Y₂GeSi₂ [Immm] | PBEsol | theoretical electronic band gap: 0.00 eV
carbon subsulfide [Cmce], under 0.5 GPa | HSE06+D3 | theoretical electronic band gap: 2.65 eV
NiIr₂W [P4/mmm] | HSE06 | theoretical electronic band gap: 0.00 eV
SnSi₃ [R3m], (0001) in-plane biaxial strain of +0.8% | PBEsol (remark: doubtful: the gap is so narrow that the bands may be crossed or inverted) | theoretical electronic band gap: 0.13 eV
AgKF₂ [P6₃/mmc], (11-20) in-plane biaxial strain of +1.5% | DD-PBE0 | theoretical electronic band gap: 5.90 eV
AgCuLa₂Ge₂ [P-6m2] | HISS | theoretical electronic band gap: 0.00 eV
SnHfCd₂O₆ [R3], (0001) in-plane biaxial strain of +1.5% | LC-ωPBE | theoretical electronic band gap: 8.93 eV
Si₃C [Imm2], in the unit cell of Ge₃C | r2SCAN+SOC | theoretical electronic band gap: 0.00 eV
half-Heusler SnRhTa | GW (G0W0 from HSE06) | theoretical electronic band gap: 1.36 eV
magnesium germanium arsenide [I-42d] | HSE06 | theoretical electronic band gap: 1.54 eV
Nb₂VZrN₄ [P3m1], in the unit cell of ZrTaNb₂N₄ | TPSS | theoretical electronic band gap: 0.00 eV
InAgSiS₄ [I-4] | HSE06 | theoretical electronic band gap: 2.84 eV